amorphous mixed oxide of indium, gallium and zinc in the atomic proportions 1:2:1, Zn atom (bonded to 4 O at 1.93 to 2.10 Å), defect-free, quenched sample 3 by r2SCAN with semicore states (remark: such values missed their lab check; a learned potential made the glass) -> quadrupole coupling C_Q of ⁶⁷Zn 21.8 MHz
aqueous half-reaction [MoO(H2O)5]²⁺ + H⁺ + e⁻ ⇌ [Mo(OH)(H2O)5]²⁺ by ωB97M-V/SMD//B3LYP-D4 with 12 explicit outer waters (remark: the method's mean absolute error on like measurements is 0.19 V; a structure keeps a stray imaginary mode) -> standard reduction potential vs SHE 0.22 V
clean AlN(0001) with N adatoms, reaction 2 N (adatoms) → N2(g) (desorption of a group V dimer) at two adatoms in neighbouring hollows (bare N and bare N), not counting the cost of moving one adatom there from the 2×2 pattern, 1.00 nm² cell by rev-vdW-DF2//r2SCAN+rVV10 (remark: not checked against measurements) -> reaction energy (to the separated products) 3.31 eV
amorphous In-Zn-O with In:Zn = 1:3, O atom (bonded to 2 In and 1 Zn; to 3 In and 1 Zn without the defect; 3.66 Å from the defect) at interstitial H (charge -1; as a hydroxyl; nearest metals Zn at 2.4 Å, Zn at 2.4 Å, In at 2.5 Å, In at 2.6 Å and Zn at 3.4 Å) by LAK on r2SCAN geometries (remark: such values missed their lab check; a learned potential made the glass; it may ionize in a larger cell; metals trap two of the electrons, and in HSE06 such forms are almost never as stable as charge +1) -> quadrupole coupling C_Q of ¹⁷O 5.01 MHz
amorphous mixed oxide of indium, gallium and zinc in the atomic proportions 3:2:1, Ga atom (neighbours O at 1.84, 1.84 and 1.88 Å; nearest metal Ga at 3.03 Å; 1.98 Å from the defect) with the most spin in its sphere at an O vacancy (charge +1; the missing O was bonded to 2 In, 1 Ga and 1 Zn; nearest metals Ga at 2.0 Å, Zn at 2.5 Å, In at 2.7 Å, In at 3.1 Å and In at 3.6 Å) by HSE06 on r2SCAN geometries (remark: not checked against measurements; a learned potential made the glass; it may ionize in a larger cell; this method's Ga and In couplings were 30 to 70% too small in two measured radicals; the isotropic part lacks core polarization; this form is never the stable one in HSE06) -> isotropic ⁶⁹Ga hyperfine coupling 2012 MHz, principal ⁶⁹Ga hyperfine value (smallest in size) 1947 MHz, principal ⁶⁹Ga hyperfine value (middle in size) 1951 MHz, principal ⁶⁹Ga hyperfine value (largest in size) 2137 MHz
the gas-phase dissociation SnFI3⁻ → SnI3 + F⁻ by ωB97M-V//ωB97X-D3(BJ) (remark: not checked against measurements) -> dissociation energy at 0 K 3.88 eV
α-cristobalite SiO₂(101) slab bearing 4.9 single silanols (≡Si-OH) per square nanometer of surface, band of the O-H stretch of OH bonded to Hf (the lower in wavenumber of 2 such; one mode per cell) at the reacting site after the step Hf-O-H* + SiCl4 → Hf-O-SiCl3* + HCl (earlier: HfCl4 binds at O-H and loses Cl as HCl, then H2O replaces the grafted group's Cl with OH, releasing HCl (three times)), 1.6 nm² cell by rev-vdW-DF2 (remark: the product may have lower forms) -> mean length of the stretching bonds 0.972 Å
hydroxylated α-Al₂O₃(0001) with a bridging OH density of 15.3 nm⁻², band of the O-H stretch of OH bonded to Mo (one mode per cell) at the reacting site after the step O-MoF5* + H2O → O-MoF4(OH)* + HF (earlier: MoF6 binds at O-H and loses F as HF), 1.4 nm² cell by PBEsol (remark: such values missed their lab check in r2SCAN+rVV10; the product may have lower forms) -> harmonic wavenumber 3656 cm-1
amorphous mixed oxide of indium, gallium and zinc in the atomic proportions 1:3:2, O atom (bonded to 2 Ga and 1 Zn; 3.10 Å from the defect) at an O vacancy holding one H (charge -1; as H on metal; the missing O was bonded to 2 Ga and 1 Zn; nearest metals Zn at 1.2 Å, Ga at 1.8 Å, Ga at 2.2 Å, Zn at 3.1 Å and Zn at 3.6 Å) by HSE06 on r2SCAN geometries (remark: such values missed their lab check; a learned potential made the glass; metals trap two of the electrons, and in HSE06 such forms are almost never as stable as charge +1; includes a lasting rearrangement of the glass) -> quadrupole coupling C_Q of ¹⁷O 4.25 MHz
gas-phase dissociation GaMe2(NH3)⁺ → GaMe(NH3) + CH3⁺ by ωB97M-V//ωB97X-D3(BJ) (remark: not checked against measurements) -> dissociation energy at 0 K 6.46 eV
non-crystalline Ga₂O₃, O atom (bonded to 3 Ga; 2.65 Å from the defect) at an O vacancy (charge 0; the missing O was bonded to 3 Ga; nearest metals Ga at 1.5 Å, Ga at 1.6 Å, Ga at 2.5 Å, Ga at 3.3 Å and Ga at 3.3 Å) by r2SCAN (remark: not checked against measurements; a learned potential made the glass; with the core hole its sign may differ) -> initial-state O 1s binding-energy shift (relative to its element's mean in the defect-free film) -0.76 eV, initial-state O 1s binding-energy shift (relative to the same atom without the defect) -0.16 eV
hydrogenated amorphous silicon nitride (SiN:H) with 20% H (modelled as Si44N62H26), one N2 molecule by r2SCAN on r2SCAN+rVV10 geometries (remark: not checked against measurements; the glass is a bond-switching model; for the intact gas, which may also react with the glass) -> barrier to permeation (highest point of the easiest path through the glass, relative to the free gas, median over 5 cells) 3.22 eV, barrier to diffusion (highest point of the easiest path through the glass, relative to the lowest site, median over 5 cells) 2.49 eV
amorphous mixed oxide of indium, gallium and zinc in the atomic proportions 1:1:2, Zn atom (neighbours O at 1.90, 2.04, 2.08, 2.12 and 2.19 Å; nearest metal Ga at 2.73 Å), defect-free, quenched sample 4 by HSE06 ΔSCF on r2SCAN geometries (remark: not checked against measurements; a learned potential made the glass) -> core-level Zn 2p binding-energy shift (relative to its element's mean in the defect-free film) -0.14 eV
clean Ta(110), ordered monolayer of the thiol C12H26S (R-SH → RS* + ½ H2, R = dodecyl), 3.72 molecules per nm², 2 per cell by rev-vdW-DF2 (remark: this kind of calculation missed its lab check) -> monolayer thickness (from the uncoated surface's top atom to the molecules', not counting H) 12.5 Å
amorphous In-Ga-O with In:Ga = 1:5, O atom (bonded to 1 In and 2 Ga at 1.88 to 2.13 Å) (the higher in coupling of 2 such), defect-free, quenched sample 2 by LAK on r2SCAN geometries (remark: such values missed their lab check; a learned potential made the glass) -> quadrupole coupling C_Q of ¹⁷O 6.02 MHz
electron-attachment-induced OH loss from gas-phase InCl₂(OH) giving InCl₂⁻ by CCSD(T)//ωB97X-D3(BJ) (remark: not checked against measurements) -> thermochemical threshold energy at 0 K 0.20 eV